Computed values

Calculations on gaseous OF2 (name: oxygen difluoride) with binary-encounter-Bethe (BEB) theory on G0W0 levels//ωB97X-D3(BJ) (remark: not checked against measurements) yield an electron energy at the peak of the ionization cross section of 120 eV.